At the GGA-PBE level, cubic GaAl₆BP₈ in F4̄3m, #216 (remark: doubtful: it includes the strain energy of another functional's geometry) shows an E_mix (ref. Al₃GaP₄ and Al₃BP₄, both P4̄3m) of 22.87 meV/atom.